DFT results

Compound, Space group, Case, Theory, Result
Sn2Pt5La, Immm, Sn-119 Mossbauer data, r²SCAN, tin isomer shift referenced to SnO2 or CaSnO3 1.52 mm/s; quadrupole splitting ΔEQ of Sn -1.21 mm/s; principal EFG component Vzz at the Sn site 14.5 ×10²¹ V/m²; Sn-site field-gradient asymmetry parameter 0.05
AuRb3HCl, P21/m, -, r2SCAN+rVV10, n(Rb 4p) per atom summed over filled states 6.0; occupied Rb 4p band centre relative to the VBM -10.49 eV; n(Au 5d) per atom summed over filled states 10; occupied Au 5d band centre relative to the VBM -1.91 eV; n(H 1s) per atom summed over filled states 1.6; occupied H 1s band centre relative to the VBM -0.14 eV